Simulation summary

Crystal, System, Theory, Remark, Result
the reaction SiHI* → SiI* + H* on Si-terminated NbSi2(10-12), -, harmonic transition-state theory on rev-vdW-DF2, this method missed its lab check on barriers; a pose with a barely broken bond is lower, "300 °C reverse rate constant per site at unit coverages, log10(k/s⁻¹) 9.3"
the reaction W((CH3)3CN)(N(CH3)2)* → W((CH3)3CN)* + N(CH3)2* on W(110), -, harmonic transition-state theory on RPBE//rev-vdW-DF2, a bond is so stretched that an adsorbate may be little more than its pieces; a ligand is bound by another atom than usual, "300 °C reverse rate constant per site at unit coverages, log10(k/s⁻¹) 6.6"
surface step Ti(CH₃)Cl₃* + SiH₃* → Ti(CH₃)Cl₂* + SiH₃Cl* on the silicon-terminated (111) face of C54 TiSi₂, -, harmonic transition-state theory on r2SCAN+rVV10//rev-vdW-DF2, the same calculation in rev-vdW-DF2 missed its lab check on barriers; a pose that displaces a surface atom is lower; a pose with a barely broken bond is lower, "300 °C reverse rate constant per site at unit coverages, log10(k/s⁻¹) 8.4"
the reaction HCOOH* → COOH* + H* on Mo(110) precovered with 5.3 Cl per nm², 1.12 nm² cell, harmonic transition-state theory on optB88-vdW//rev-vdW-DF2, "the same calculation in rev-vdW-DF2 missed its lab check on clean surfaces' barriers; the barrier may be too high, as the path starts above the reactants' lowest state; the layer rearranges into a higher form than its reference, and a lower one may exist", "300 °C reverse rate constant per site at unit coverages, log10(k/s⁻¹) 4.8"
TiI₃* → TiI₂* + I* on Si/Ti-terminated Ti₅Si₃(0001), -, harmonic transition-state theory on r2SCAN+rVV10//rev-vdW-DF2, "the same calculation in rev-vdW-DF2 missed its lab check on barriers; run without spin, with rev-vdW-DF2's change with spin added; the program warned about an electronic state; the saddle is mainly another motion than the bond's breaking", "300 °C reverse rate constant per site at unit coverages, log10(k/s⁻¹) 7.0"
dissociation of adsorbed CH₂CH₂I into adsorbed C₂H₄ and I on Rh(111), -, harmonic transition-state theory on r2SCAN+rVV10//rev-vdW-DF2, "the same calculation in rev-vdW-DF2 missed its lab check on barriers; no saddle, as the path falls straight to the products; the slab's lower magnetic state isn't used; a reactant or product has no intact minimum", "300 °C reverse rate constant per site at unit coverages, log10(k/s⁻¹) -2.0"
dissociation of adsorbed SiHF into adsorbed SiH and F on Ru(0001), -, harmonic transition-state theory on r2SCAN+rVV10//rev-vdW-DF2, "the same calculation in rev-vdW-DF2 missed its lab check on barriers; the barrier may be far too high, as the path may not begin at the reactant's lowest pose", "300 °C reverse rate constant per site at unit coverages, log10(k/s⁻¹) 9.0"
reaction Pt(MeCp)(CH3)3* → Pt(cyclo[C(CH2)CHCHCHCH])(CH3)3* + H* on Si-terminated PtSi(011) (axes b < a < c), -, harmonic transition-state theory on optB88-vdW//rev-vdW-DF2, the same calculation in rev-vdW-DF2 missed its lab check on barriers; a pose with a barely broken bond is lower, "300 °C reverse rate constant per site at unit coverages, log10(k/s⁻¹) -0.1"
reaction TiI4* + Al* → TiI3* + AlI* on Al-terminated γ-TiAl(110), -, harmonic transition-state theory on RPBE//rev-vdW-DF2, may include the slab's own magnetism; DFT didn't follow the whole path, "300 °C reverse rate constant per site at unit coverages, log10(k/s⁻¹) -6.1"
Al–F bond cleavage (Al(CH₃CH(CH₂)CH₃)3F* → Al(CH₃CH(CH₂)CH₃)3* + F*) on the Al/Ir termination of IrAl(110), -, harmonic transition-state theory on optB88-vdW//rev-vdW-DF2, "the same calculation in rev-vdW-DF2 missed its lab check on barriers; the barrier may be far too high, as the path may not begin at the reactant's lowest pose", "300 °C reverse rate constant per site at unit coverages, log10(k/s⁻¹) 8.0"
"H atom transfer from adsorbed CH₃CHC to the Si-terminated TaSi₂(101̄2) surface, leaving CH₂CHC*", -, harmonic transition-state theory on r2SCAN+rVV10//rev-vdW-DF2, the same calculation in rev-vdW-DF2 missed its lab check on barriers; the surface itself rearranges, "300 °C reverse rate constant per site at unit coverages, log10(k/s⁻¹) 3.7"
the reaction Al(C2H5)3* + TiBr4* → Al(C2H5)3Br* + TiBr3* on Al-terminated Al3Ti(110), -, harmonic transition-state theory on r2SCAN+rVV10//rev-vdW-DF2, "the same calculation in rev-vdW-DF2 missed its lab check on barriers; may include the slab's own magnetism; the program warned about an electronic state; the saddle is only one stage's, and another may be higher; DFT didn't follow the whole path; a reactant or product has no intact minimum", "300 °C reverse rate constant per site at unit coverages, log10(k/s⁻¹) 9.8"
dissociation of Al(Me-amd)Cl₂* to Al(Me-amd)Cl* and Cl* on Al/Sc-terminated Al₃Sc(111), "Me-amd: N,N'-dimethylacetamidinate", harmonic transition-state theory on rev-vdW-DF2, this method missed its lab check on barriers; an earlier saddle may be higher, "300 °C reverse rate constant per site at unit coverages, log10(k/s⁻¹) 8.9; log10 γ at 300 °C, γ = reaction probability per gas-surface collision 0.0"
the reaction AlH2Cl* → AlHCl* + H* on Al/Rh-terminated RhAl(110), -, harmonic transition-state theory on rev-vdW-DF2, this method missed its lab check on barriers; a bond is so stretched that an adsorbate may be little more than its pieces; an earlier saddle may be higher, "300 °C reverse rate constant per site at unit coverages, log10(k/s⁻¹) 11.7"
TaCl₅* + AlCl₂* → TaCl₄* + AlCl₃* on Al₃Ta(110) (Al termination), -, harmonic transition-state theory on r2SCAN+rVV10//rev-vdW-DF2, the same calculation in rev-vdW-DF2 missed its lab check on barriers; the program warned about an electronic state, "300 °C reverse rate constant per site at unit coverages, log10(k/s⁻¹) -0.3"
"N atom transfer from adsorbed CH₂N to the Si-terminated CoSi₂(111) surface, leaving CH₂*", -, harmonic transition-state theory on rev-vdW-DF2, this method missed its lab check on barriers; the surface itself rearranges, "300 °C reverse rate constant per site at unit coverages, log10(k/s⁻¹) 3.0"
reaction CuCl* → Cu* + Cl* on Al-terminated θ-CuAl2(001) precovered with 21.9 Cu per nm², 1.46 nm² surface supercell, harmonic transition-state theory on optB88-vdW//rev-vdW-DF2, "the same calculation in rev-vdW-DF2 missed its lab check on clean surfaces' barriers; the surface itself rearranges; the layer rearranges into a lower form than its reference; the layer has a lower arrangement that the search missed; the layer is metastable; no saddle was found on the path; may be too fast, as any rise to the separated fragments isn't counted; a reactant or product has no intact minimum", "300 °C reverse rate constant per site at unit coverages, log10(k/s⁻¹) 13.1"
reaction SiFI₃* → SiFI₂* + I* on Ru/Si-terminated CsCl-type RuSi(110), -, harmonic transition-state theory on RPBE//rev-vdW-DF2, the saddle is mainly another motion than the bond's breaking, "300 °C reverse rate constant per site at unit coverages, log10(k/s⁻¹) -4.7; log10 γ at 300 °C, γ = reaction probability per gas-surface collision -9.0"
the reaction Si3H8* → SiH3SiH2* + SiH3* on Si-terminated hexagonal MoSi2(10-11), -, harmonic transition-state theory on RPBE//rev-vdW-DF2, "a bond is so stretched that an adsorbate may be little more than its pieces; a lower path, on which other bonds change too, may exist; further bonds break past the saddle", "300 °C reverse rate constant per site at unit coverages, log10(k/s⁻¹) -4.2"
dissociation of adsorbed BC into adsorbed B and C on the Si-terminated (111) surface of NiSi₂, -, harmonic transition-state theory on rev-vdW-DF2, this method missed its lab check on barriers; a lower minimum than the products' lies just after the saddle, "300 °C reverse rate constant per site at unit coverages, log10(k/s⁻¹) 8.3"
surface reaction Al(CH₃)(ads) + H(ads) → Al(ads) + CH₄(ads) on Al-terminated RuAl(100), -, harmonic transition-state theory on optB88-vdW//rev-vdW-DF2, the same calculation in rev-vdW-DF2 missed its lab check on barriers, "300 °C reverse rate constant per site at unit coverages, log10(k/s⁻¹) -3.3"
SiH₃Cl* → SiH₃* + Cl* on the Ni/Si-terminated NiSi(010) surface (lattice parameters b < a < c), -, harmonic transition-state theory on optB88-vdW//rev-vdW-DF2, the same calculation in rev-vdW-DF2 missed its lab check on barriers; a pose with a barely broken bond is lower, "300 °C reverse rate constant per site at unit coverages, log10(k/s⁻¹) 5.0"
SiH₂Cl₂* → SiHCl₂* + H* step on the Si-terminated IrSi(011) slab (axes b < a < c), -, harmonic transition-state theory on RPBE//rev-vdW-DF2, -, "300 °C reverse rate constant per site at unit coverages, log10(k/s⁻¹) 0.0; log10 γ at 300 °C, γ = reaction probability per gas-surface collision -7.2"
N₂H₄* → 2 NH₂* on NH-precovered Ir(111) (7.8 NH/nm²), 1.03 nm² surface supercell, harmonic transition-state theory on RPBE//rev-vdW-DF2, "the barrier may be too high, as the path starts above the reactants' lowest state; the layer rearranges into a higher form than its reference, and a lower one may exist", "300 °C reverse rate constant per site at unit coverages, log10(k/s⁻¹) -1.6"